[HSE06] Al7BN8 [Cm], Bi on B's site, an ordered alloy (remark: this charge state isn't settled): minimum Bi–N interatomic distance in charge state +2 = 2.08 Å, off-center displacement of Bi (charge state +2) = 0.08 Å, minimum Bi–N interatomic distance in charge state +1 = 2.18 Å, off-center displacement of Bi (charge state +1) = 0.11 Å, minimum Bi–N interatomic distance in charge state 0 = 2.24 Å, off-center displacement of Bi (charge state 0) = 0.12 Å